[DFT (PBEsol)] orthorhombic RhPt2Zn [Cmmm, orthorhombic], cobalt dopant on a rhodium site (Co_Rh), 1 in 8: DOS within ~0.4 eV of E_F = 0.770 states/eV per atom, spin polarization near the Fermi level = -5.93 %, net spin magnetization integrated over the cell = 1.32 μ_B, highest spin moment of any atom = 1.586 μ_B
[DFT (PBEsol)] hexagonal Zr2ZnN [P63/mmc, hexagonal]: DOS within ~0.4 eV of E_F = 0.536 states/eV per atom
[r2SCAN meta-GGA] orthorhombic TaCuGe [Pnma, orthorhombic], neutral tantalum-site vacancy (V_Ta), 24-atom cell: DOS within ~0.4 eV of E_F = 0.330 states/eV per atom
[DFT (PBEsol)] rhombohedral MnPt3Sb8 [R-3, rhombohedral], neutral antimony-site vacancy (V_Sb) (next to 3 Pt and 1 Sb), 24-atom cell (remark: not the ground state): DOS within ~0.4 eV of E_F = 0.469 states/eV per atom, spin polarization near the Fermi level = -25.64 %, net spin magnetization integrated over the cell = 5.707 μ_B, highest spin moment of any atom = 2.915 μ_B
[HSE06 hybrid DFT] hexagonal BaPd6Si4 [P-6m2, hexagonal]: DOS within ~0.4 eV of E_F = 0.325 states/eV per atom
[r²SCAN+rVV10+SOC] monoclinic Nb4W2C5 [C2, monoclinic]: DOS within ~0.4 eV of E_F = 0.381 states/eV per atom
[r²SCAN+SOC] rhombohedral La6RuPt2Pd [R3, rhombohedral]: DOS within ~0.4 eV of E_F = 0.779 states/eV per atom
[r2SCAN meta-GGA] tetragonal Ag4TeS5 [I4/m, tetragonal]: DOS within ~0.4 eV of E_F = 0.455 states/eV per atom
[HSE06 hybrid DFT] hexagonal Sc3Pd2Ga4 [P-6, hexagonal]: DOS within ~0.4 eV of E_F = 0.265 states/eV per atom
[DFT (PBEsol)] orthorhombic LaPdSi [Fdd2, orthorhombic]: DOS within ~0.4 eV of E_F = 0.676 states/eV per atom
[r2SCAN meta-GGA] trigonal CaLaAl2Si2 [P-3m1, trigonal], sodium dopant on a calcium site (Na_Ca), 1 in 4: DOS within ~0.4 eV of E_F = 0.410 states/eV per atom
[r²SCAN+SOC] trigonal NbWSi2C4 [P3m1, trigonal]: DOS within ~0.4 eV of E_F = 0.340 states/eV per atom
[r²SCAN+SOC] tetragonal Sc4Ge2Sb [I-42d, tetragonal]: DOS within ~0.4 eV of E_F = 0.736 states/eV per atom
[rVV10] In3Se4 [R-3m], Pt substituting for In (6-fold site), 1 in 12: DOS within ~0.4 eV of E_F = 0.178 states/eV per atom
[DFT (PBEsol)] ScCo4Al8 [Immm], Hg substituting for Al (next to 5 Al, 4 Co and 1 Sc), 1 in 16 (remark: doubtful: it relaxed to a cell whose proportions differ from the given one's by over 8%): DOS within ~0.4 eV of E_F = 0.701 states/eV per atom
[r2SCAN meta-GGA] orthorhombic TaPt2Ni [Pmmn, orthorhombic], titanium dopant on a tantalum site (Ti_Ta), 1 in 8: DOS within ~0.4 eV of E_F = 0.546 states/eV per atom
[SOGGA] 6R-tantalum(IV) selenide, aluminum dopant on a tantalum site (Al_Ta) (site 1 of 2), 1 in 8 (remark: doubtful: the cells may differ in a second way, such as a distortion that only some of them made, so their differences needn't come from the stated change): DOS within ~0.4 eV of E_F = 0.469 states/eV per atom
[HSE06 hybrid DFT] cubic Zr3Zn3N [Fd-3m, cubic], titanium dopant on a zirconium site (Ti_Zr), 1 in 12: DOS within ~0.4 eV of E_F = 0.533 states/eV per atom
[M11-L] cubic TiRuNiAl [F-43m, cubic], neutral aluminum on the ruthenium site (Al_Ru), 32-atom cell: DOS within ~0.4 eV of E_F = 0.730 states/eV per atom
[HSE06 hybrid DFT] Ta4AlC3 [P63/mmc], O substituting for C (site 2 of 2), 4.17% O: DOS within ~0.4 eV of E_F = 0.275 states/eV per atom
[BEEF-vdW] TiTaSi [P31m], As substituting for Si (6-fold site), 1 in 9 (remark: doubtful: the average over energy may be far from the value at the Fermi level itself, and can even change the other way): DOS within ~0.4 eV of E_F = 0.832 states/eV per atom
[DFT (PBEsol)] monoclinic Ge5Si3C6 [Cm, monoclinic], phosphorus dopant on a germanium site (P_Ge) (site 5 of 5), 1 in 20 (remark: doubtful: it relaxed to a cell whose proportions differ from the given one's by over 8%): DOS within ~0.4 eV of E_F = 0.155 states/eV per atom
[HSE06 hybrid DFT] orthorhombic Zr2Al3 [Fdd2, orthorhombic], titanium dopant on a zirconium site (Ti_Zr), 1 in 12: DOS within ~0.4 eV of E_F = 0.420 states/eV per atom
[SCAN+rVV10] tetragonal Zn3GeSb4 [I-42m, tetragonal], neutral zinc self-interstitial (Zn_i), 32-atom cell: DOS within ~0.4 eV of E_F = 0.362 states/eV per atom
[HSEsol] tetragonal Ag3Cu4 [I4/mmm, tetragonal]: DOS within ~0.4 eV of E_F = 0.228 states/eV per atom
[DFT (PBEsol)] hexagonal Zr3Co2Ga4 [P-6, hexagonal], iridium dopant on a cobalt site (Ir_Co) (next to 3 Ga and 6 Zr), 1 in 6 (remark: doubtful: two programs disagree under PBEsol): DOS within ~0.4 eV of E_F = 0.512 states/eV per atom
[DFT-LDA] Ti2Ga [I4/mmm], Sn substituting for Ga, 1 in 9: DOS within ~0.4 eV of E_F = 0.916 states/eV per atom
[r2SCAN meta-GGA] hexagonal V4GaC3 [P63/mmc, hexagonal], sulfur dopant on a carbon site (S_C) (site 1 of 2), 16.7% S: DOS within ~0.4 eV of E_F = 0.566 states/eV per atom
[DFT (PBEsol)] tetragonal dichromium boride [I4/mcm, tetragonal], tellurium dopant on a boron site (Te_B), 1 in 8: DOS within ~0.4 eV of E_F = 0.922 states/eV per atom
[DFT (PBEsol)] Cu2HfAs2 [P-3m1]: DOS within ~0.4 eV of E_F = 0.197 states/eV per atom
[r2SCAN meta-GGA] Y2CuGa [P4/mmm]: DOS within ~0.4 eV of E_F = 0.615 states/eV per atom
[r²SCAN+SOC] TiRhPdGa [I-4m2], neutral Ti-on-Ga antisite, 32-atom cell (remark: doubtful: the average over energy may be far from the value at the Fermi level itself, and can even change the other way): DOS within ~0.4 eV of E_F = 0.517 states/eV per atom